First-principles data

PBEsol ΔSCF on r2SCAN geometries run on HfZrO4 (HZO) (Pc, No. 7), defect pair of N replacing O and La replacing Hf (NO–LaHf), polar orthorhombic phase, Hf and Zr in alternate (001) planes, charge +2, on the O site with 2 Hf at 2.12 to 2.24 Å and 2 Zr at 2.15 to 2.26 Å, atom: N with 2 O at 1.44 to 1.45 Å, 1 Hf at 2.13 Å, 1 Zr at 2.24 Å and 1 La at 2.77 Å, part of the defect (remark: such values missed their lab check) finished: core-level N 1s binding-energy shift (relative to N on O's site at charge -1) = 5.94 eV
PBEsol ΔSCF on r2SCAN+rVV10 geometries run on Si(100)(2×1) with 0.5 ML OH and 0.5 ML H paired on each dimer, with OH confined to one side of the row, N atom (in a molecule with no bond to the surface; bonded to H, N and C) of intact adsorbed benzotriazole, areal coverage of 0.85 per square nanometer (remark: not checked against measurements; the surface is metastable, as it has a lower form; less sure, as electrons probably drifted into a level that the hole pulls down) finished: core-level N 1s binding-energy shift (relative to N bonded to H, C and N in gaseous benzotriazole) = -0.56 eV
r2SCAN ΔSCF on r2SCAN+rVV10 geometries run on hydroxylated wurtzite ZnO(10-10) with 3.0 on-top OH, 3.0 μ-OH and 3.0 H2O per square nanometre, N atom (in C6H18N3Sn; bonded to 2 C and Sn; accepting an H bond from O) of the adsorbed product of the step O-H* + Sn(NMe2)4 → O-Sn(NMe2)3* + HNMe2, areal coverage of 0.75 per square nanometer (remark: not checked against measurements; the product may have lower forms) finished: core-level N 1s binding-energy shift (relative to N bonded to 2 C and Sn in gaseous Sn(NMe2)4) = -0.37 eV, initial-state part of the N 1s shift (relative to N bonded to 2 C and Sn in gaseous Sn(NMe2)4) = 0.69 eV, final-state (screening) part of the N 1s shift (relative to N bonded to 2 C and Sn in gaseous Sn(NMe2)4) = -1.06 eV
r2SCAN ΔSCF on r2SCAN+rVV10 geometries run on bare Mo(110), N atom (bonded to 2 H and C, and to Mo of the surface; donating an H bond to O) of intact adsorbed (3-aminopropyl)triethoxysilane, coverage 0.65 per nm² (remark: not checked against measurements) finished: core-level N 1s binding-energy shift (relative to N bonded to 2 H and C in gaseous APTES, after adding the adsorbate-free surface's work function) = 0.22 eV, initial-state part of the N 1s shift (relative to N bonded to 2 H and C in gaseous APTES, after adding the adsorbate-free surface's work function) = 3.04 eV, final-state (screening) part of the N 1s shift (relative to N bonded to 2 H and C in gaseous APTES, after adding the adsorbate-free surface's work function) = -2.82 eV
PBEsol ΔSCF on HSE06 geometries run on SiO2 on GaN(1-100), N atom (bonded to 1 Si at 1.76 Å and 3 Ga at 1.92 to 2.02 Å; 2.0 Å from the defect's centre; 0.9 Å into the GaN from the interface) at a Ga dangling bond (backed by three N) (charge 0; spin moment 1 μB; 0.6 Å into the GaN from the interface) in a stack (remark: atoms' shifts narrowly missed their lab check; one small model of the interface; the mean of any spin-split line) finished: core-level N 1s binding-energy shift (relative to the mean line inside the GaN without the defect) = -0.08 eV
HSE06 ΔSCF on r2SCAN geometries run on wurtzite aluminum nitride, defect pair of Ge replacing Al and Ge replacing Al (GeAl–GeAl), charge 0, atom: N with 1 Ge at 1.81 Å and 3 Al at 1.85 to 2.00 Å, 1.8 Å from the defect (remark: such values missed their lab check) finished: core-level N 1s binding-energy shift (relative to the perfect crystal) = -0.75 eV
PBEsol ΔSCF on r2SCAN+rVV10 geometries run on Si0.5Ge0.5(100)-(2×1), with one H on each dimer atom, N atom (in C6H18N3Ti; bonded to 2 C and Ti; one of 3 alike) of the adsorbed product of the step Si-H* + Ti(NMe2)4 → Si-Ti(NMe2)3* + HNMe2, coverage 0.82 per nm² (remark: not checked against measurements; one random arrangement of the alloy; the product may have lower forms) finished: core-level N 1s binding-energy shift (relative to N bonded to 2 C and Ti in gaseous Ti(NMe2)4) = 0.04 eV
r2SCAN ΔSCF on r2SCAN+rVV10 geometries run on Ru(0001) surface with a 1/4 ML p(2×2) oxygen adlayer in hcp hollow sites, N atom (bonded to 2 C and Mo, and to Ru of the surface; one of 2 alike) of intact adsorbed Mo(NtBu)2(NMe2)2, areal coverage of 0.57 per square nanometer (remark: not checked against measurements) finished: core-level N 1s binding-energy shift (relative to N bonded to 2 C and Mo in gaseous Mo(NtBu)2(NMe2)2, after adding the adsorbate-free surface's work function) = 0.10 eV, initial-state part of the N 1s shift (relative to N bonded to 2 C and Mo in gaseous Mo(NtBu)2(NMe2)2, after adding the adsorbate-free surface's work function) = 2.36 eV, final-state (screening) part of the N 1s shift (relative to N bonded to 2 C and Mo in gaseous Mo(NtBu)2(NMe2)2, after adding the adsorbate-free surface's work function) = -2.26 eV
PBEsol ΔSCF on r2SCAN geometries run on amorphous Ta2O5 between TiN(001) electrodes with 5.2 more O per nm², N atom (bonded to 6 Ti at 2.08 to 2.30 Å; 2.9 Å from the defect's centre; 2.1 Å into the electrode from the electrode's outer plane) at an N vacancy (in the electrode's outer plane) in a stack (remark: atoms' shifts narrowly missed their lab check; one small model of the interface) finished: core-level N 1s binding-energy shift (relative to the same atom without the defect) = 0.22 eV, initial-state part of the N 1s shift (relative to the same atom without the defect) = 0.19 eV, final-state (screening) part of the N 1s shift (relative to the same atom without the defect) = 0.03 eV
r2SCAN ΔSCF on r2SCAN+rVV10 geometries run on hydroxylated monoclinic HfO2(-111), with 2.3 terminal OH and 2.3 bridging OH per nm², N atom (bonded to 2 H and C, and to Hf of the surface; donating an H bond to O) of intact adsorbed MeNH2, coverage 0.76 per nm² (remark: not checked against measurements) finished: core-level N 1s binding-energy shift (relative to N bonded to 2 H and C in gaseous MeNH2) = -0.39 eV, initial-state part of the N 1s shift (relative to N bonded to 2 H and C in gaseous MeNH2) = 1.45 eV, final-state (screening) part of the N 1s shift (relative to N bonded to 2 H and C in gaseous MeNH2) = -1.84 eV
HSE06 ΔSCF on r2SCAN geometries run on zinc-blende gallium phosphide (F-43m, No. 216), defect pair of the P vacancy and N replacing P (VP–NP), charge +1, atom: N with 4 Ga at 1.96 to 2.09 Å, part of the defect (remark: such values missed their lab check; one k-point can split like atoms by about 0.3 eV) finished: core-level N 1s binding-energy shift (relative to N on P's site at charge 0) = 0.45 eV
r2SCAN ΔSCF on r2SCAN+rVV10 geometries run on bare Rh(111), N atom (bonded to 2 C and Ta, and to Rh of the surface; one of 3 alike) of intact adsorbed Ta(NMe2)5, coverage 1.01 per nm² (remark: not checked against measurements; at best metastable, as a reacted form is lower) finished: core-level N 1s binding-energy shift (relative to N bonded to 2 C and Ta in gaseous Ta(NMe2)5, a mean over 5 such atoms, after adding the adsorbate-free surface's work function) = 0.63 eV, initial-state part of the N 1s shift (relative to N bonded to 2 C and Ta in gaseous Ta(NMe2)5, a mean over 5 such atoms, after adding the adsorbate-free surface's work function) = 2.93 eV, final-state (screening) part of the N 1s shift (relative to N bonded to 2 C and Ta in gaseous Ta(NMe2)5, a mean over 5 such atoms, after adding the adsorbate-free surface's work function) = -2.30 eV
PBEsol ΔSCF on r2SCAN+rVV10 geometries run on OH/NH-terminated β-Si3N4(0001) with 6.0 OH nm⁻² and 6.0 NH nm⁻², N atom (in C12H33HfN4; bonded to H, 2 C and Hf) of reacted Hf(NEtMe)4 (turned into C12H33HfN4 (with H from the slab, on O)), areal coverage of 0.67 per square nanometer (remark: not checked against measurements; the surface is metastable, as it has a lower form; other products may be lower) finished: core-level N 1s binding-energy shift (relative to N bonded to 2 C and Hf in gaseous Hf(NEtMe)4) = 2.60 eV
r2SCAN ΔSCF on r2SCAN+rVV10 geometries run on (101)-oriented α-cristobalite SiO2 with 4.9 × 10¹⁴ surface OCH3 groups/cm², N atom (in NH2; bonded to 2 H, and to C of the surface; accepting an H bond from O, donating an H bond to O) of reacted NH3 (split into CH5N (with CH3 from the slab, with no bond to the surface) and H (on O)), areal coverage of 0.61 per square nanometer (remark: not checked against measurements; other products may be lower) finished: core-level N 1s binding-energy shift (relative to N bonded to 3 H in gaseous NH3) = -1.11 eV, initial-state part of the N 1s shift (relative to N bonded to 3 H in gaseous NH3) = 0.54 eV, final-state (screening) part of the N 1s shift (relative to N bonded to 3 H in gaseous NH3) = -1.65 eV
HSE06 ΔSCF on r2SCAN+rVV10 geometries run on hydroxylated β-Ga2O3(010), with 5.8 terminal OH and 5.8 bridging OH per nm², N atom (in C4H13N2OSn; bonded to 2 C and Sn) of the adsorbed product of the step O-Sn(NMe2)3* + H2O → O-Sn(NMe2)2(OH)* + HNMe2 (earlier: Sn(NMe2)4 binds at O-H and loses NMe2 as HNMe2), coverage 0.73 per nm² (remark: not checked against measurements; the product may have lower forms) finished: core-level N 1s binding-energy shift (relative to N bonded to 2 C and Sn in gaseous Sn(NMe2)4) = -0.24 eV
HSE06 ΔSCF on r2SCAN+rVV10 geometries run on amorphous Al2O3 with a surface OH density of 7.2 nm⁻², N atom (bonded to 2 C and Hf; one of 3 alike) of intact adsorbed Hf(NEtMe)4, areal coverage of 0.45 per square nanometer (remark: not checked against measurements; one small patch, and a learned potential made the glass; the surface is metastable, as it has a lower form; at best metastable, as a reacted form is lower) finished: core-level N 1s binding-energy shift (relative to N bonded to 2 C and Hf in gaseous Hf(NEtMe)4) = 0.12 eV
r2SCAN ΔSCF on r2SCAN+rVV10 geometries run on hydroxylated monoclinic ZrO2(-111), with 4.5 bridging OH per nm², N atom (bonded to 2 C and Hf, and to Zr of the surface; one of 2 alike) of intact adsorbed Hf(NMe2)4, coverage 0.75 per nm² (remark: not checked against measurements; a bond of the surface opens) finished: core-level N 1s binding-energy shift (relative to N bonded to 2 C and Hf in gaseous Hf(NMe2)4) = -0.55 eV, initial-state part of the N 1s shift (relative to N bonded to 2 C and Hf in gaseous Hf(NMe2)4) = 0.65 eV, final-state (screening) part of the N 1s shift (relative to N bonded to 2 C and Hf in gaseous Hf(NMe2)4) = -1.20 eV
r2SCAN ΔSCF on r2SCAN+rVV10 geometries run on NH-terminated TiN(111) (1 ML of NH on the sites of the next N layer), N atom (in F2HN, which has no bond to the surface; bonded to H and 2 F; donating an H bond to N) of reacted NF3 (split into F2HN (with H from the slab, with no bond to the surface) and F (on Ti)), areal coverage of 1.08 per square nanometer (remark: not checked against measurements; an idealized termination; other products may be lower; a charge-transfer final state, so the main line may lie higher) finished: core-level N 1s binding-energy shift (relative to N bonded to 3 F in gaseous NF3, after adding the adsorbate-free surface's work function) = -9.25 eV, final-state (screening) part of the N 1s shift (relative to N bonded to 3 F in gaseous NF3, after adding the adsorbate-free surface's work function) = -4.24 eV
PBEsol ΔSCF on r2SCAN+rVV10 geometries run on adsorbate-free Ge(100) with buckled Ge-Ge dimers in a p(2×2) arrangement, N atom (in C8H24N4Ta; bonded to 2 C and Ta; N-C 1.45 to 1.46 Å, N-Ta 2.04 Å) of the adsorbed product of the step Ta(NMe2)5 → Ta(NMe2)4* + NMe2*, areal coverage of 0.78 per square nanometer (remark: not checked against measurements; the product may have lower forms) finished: core-level N 1s binding-energy shift (relative to N bonded to 2 C and Ta in gaseous Ta(NMe2)5, a mean over 5 such atoms) = 0.32 eV
PBEsol ΔSCF on r2SCAN geometries run on hexagonal lanthanum oxide, defect pair of N replacing O and F replacing O (NO–FO), charge 0, on the O site with 6 La at 2.73 Å and the O site with 4 La at 2.37 to 2.45 Å, atom: N with 4 La at 2.33 to 2.41 Å and 3 O at 2.97 to 2.99 Å, part of the defect (remark: such values missed their lab check) finished: core-level N 1s binding-energy shift (relative to N on O's site at charge -1) = 0.14 eV
r2SCAN ΔSCF on HSE06 geometries run on Si3N4/Si(111) interface, N atom (bonded to 3 Si at 1.74 to 1.82 Å; 3.4 Å from the defect's centre; 0.7 Å into the amorphous Si3N4 from the interface) at an N vacancy (charge -1; 1.2 Å into the amorphous Si3N4 from the interface) in a stack (remark: atoms' shifts narrowly missed their lab check; one small model of the interface) finished: core-level N 1s binding-energy shift (relative to the mean line inside the amorphous Si3N4 without the defect) = -1.01 eV
r2SCAN ΔSCF on HSE06 geometries run on SiO2 on Si3N4, N atom (bonded to 3 Si at 1.66 to 1.84 Å; 2.8 Å from the defect's centre; 0.9 Å into the amorphous Si3N4 from the interface) at an O vacancy (charge -2; 0.4 Å into the amorphous SiO2 from the interface) in a stack (remark: atoms' shifts narrowly missed their lab check; one small model of the interface; the carrier is trapped on other atoms nearby) finished: core-level N 1s binding-energy shift (relative to the mean line inside the amorphous Si3N4 without the defect) = -2.05 eV
HSE06 ΔSCF run on Al0.25Ga0.75N grown pseudomorphically on GaN(0001), N atom (bonded to 1 Al at 1.89 Å and 3 Ga at 1.93 to 1.98 Å; 3.2 Å from the defect's centre; 1.0 Å into the Al0.25Ga0.75N from the interface at the Ga face (0001) of GaN) at an N vacancy (charge -1; 1.0 Å into the Al0.25Ga0.75N from the interface at the Ga face (0001) of GaN) in a stack (remark: atoms' shifts narrowly missed their lab check; one small model of the interface; the alloy is an ordered stand-in; includes this model's interface dipole) finished: core-level N 1s binding-energy shift (relative to the mean line inside the GaN without the defect) = -0.65 eV
PBEsol ΔSCF on HSE06 geometries run on Si4O5N2 on Si(001), N atom (bonded to 1 B at 1.51 Å and 2 Si at 1.74 to 1.77 Å; bonded to the added B; 2.8 Å into the amorphous Si4O5N2 from the interface) at a Si dangling bond (backed by two N and one O) with B in place of the Si (charge 0; 4.0 Å into the amorphous Si4O5N2 from the interface) in a stack (remark: atoms' shifts narrowly missed their lab check; one small model of the interface) finished: core-level N 1s binding-energy shift (relative to the mean line inside the amorphous Si4O5N2 without the defect) = 0.09 eV, initial-state part of the N 1s shift (relative to the mean line inside the amorphous Si4O5N2 without the defect) = 0.44 eV, final-state (screening) part of the N 1s shift (relative to the mean line inside the amorphous Si4O5N2 without the defect) = -0.35 eV
LAK ΔSCF on r2SCAN geometries run on amorphous HfO2 between TaN(001) electrodes with 4.8 more O per nm², N atom (bonded to 5 Ta at 2.02 to 2.32 Å; 2.3 Å from the defect's centre; 1.4 Å into the electrode from the electrode's outer plane) at interstitial O (3.2 Å into the electrode from the electrode's outer plane) in a stack (remark: atoms' shifts narrowly missed their lab check; one small model of the interface; the stack has a lower, rebuilt form; includes a wider rearrangement of the stack) finished: core-level N 1s binding-energy shift (relative to the same atom without the defect) = -1.22 eV
HSE06 ΔSCF run on Si3N4 on the polar faces of GaN, N atom (bonded to 4 Si at 1.86 to 1.95 Å; 3.2 Å from the defect's centre; 3.8 Å into the amorphous Si3N4 from the interface at the Ga face (0001) of GaN) at an N vacancy (charge +1; 5.3 Å into the amorphous Si3N4 from the interface at the N face (000-1) of GaN) in a stack (remark: atoms' shifts narrowly missed their lab check; one small model of the interface; includes a wider rearrangement of the stack; atoms move off their sites; a bond of the stack has broken) finished: core-level N 1s binding-energy shift (relative to the same atom without the defect) = 1.73 eV
PBEsol ΔSCF on r2SCAN geometries run on wurtzite gallium nitride, defect pair of In replacing Ga and F replacing N (InGa–FN), charge +2, atom: N with 3 Ga at 1.92 to 1.96 Å and 1 In at 2.07 Å, 2.1 Å from the defect (remark: such values missed their lab check) finished: core-level N 1s binding-energy shift (relative to the perfect crystal) = 0.73 eV
HSE06 ΔSCF run on Si3N4 on the polar planes of Al0.25Ga0.75N, N atom (bonded to 2 H at 1.03 to 1.04 Å, 1 Si at 1.79 Å and 1 Ga at 1.99 Å; bonded to the added H; 1.2 Å into the amorphous Si3N4 from the interface at the metal face (0001) of Al0.25Ga0.75N) at interstitial H (charge +1; 1.8 Å into the amorphous Si3N4 from the interface at the metal face (0001) of Al0.25Ga0.75N) in a stack (remark: atoms' shifts narrowly missed their lab check; one small model of the interface; includes a wider rearrangement of the stack; a bond of the stack has broken; not converged with the cell's size) finished: core-level N 1s binding-energy shift (relative to the same atom without the defect) = 0.05 eV
r2SCAN ΔSCF run on amorphous Al2O3 between TaN(001) electrodes with 4.8 more O per nm², N atom (bonded to 6 Ta at 2.17 to 2.29 Å; bonded to the added Ta; in the electrode's outer plane) at Ta on Al's site (2.4 Å into the amorphous Al2O3 from the electrode's outer plane) in a stack (remark: atoms' shifts narrowly missed their lab check; one small model of the interface; the stack has a lower, rebuilt form) finished: core-level N 1s binding-energy shift (relative to the same atom without the defect) = -0.20 eV
HSE06 ΔSCF on r2SCAN+rVV10 geometries run on clean In0.5Ga0.5As(110) slab, N atom (bonded to 2 C and Si, and to In of the surface) of intact adsorbed SiMe2(NMe2)2, areal coverage of 0.69 per square nanometer (remark: not checked against measurements; the alloy is an ordered stand-in) finished: core-level N 1s binding-energy shift (relative to N bonded to 2 C and Si in gaseous SiMe2(NMe2)2) = 0.38 eV
PBEsol ΔSCF on r2SCAN+rVV10 geometries run on clean W(110), N atom (bonded to 3 H, and to W of the surface) of intact adsorbed NH3, areal coverage of 0.88 per square nanometer (remark: not checked against measurements) finished: core-level N 1s binding-energy shift (relative to N bonded to 3 H in gaseous NH3, after adding the adsorbate-free surface's work function) = -0.45 eV
r2SCAN ΔSCF run on Al2O3 (amorphous) contacted on both sides by TiN(001), N atom (bonded to 1 H at 1.04 Å and 3 Ti at 2.14 to 2.16 Å; bonded to the added H; 4.2 Å into the electrode from the electrode's other outer plane) at interstitial H (3.6 Å into the electrode from the electrode's outer plane) in a stack (remark: atoms' shifts narrowly missed their lab check; one small model of the interface; the stack has a lower, rebuilt form) finished: core-level N 1s binding-energy shift (relative to the same atom without the defect) = 0.87 eV